Ni₂BeSi in P4/mmm; vdW-DF2; formation energy: -0.20 eV per atom
Cu2ZnSnS2Se2 in Fmm2; PET-MAD-S 1.6 (machine-learned potential); formation energy: -0.53 eV per atom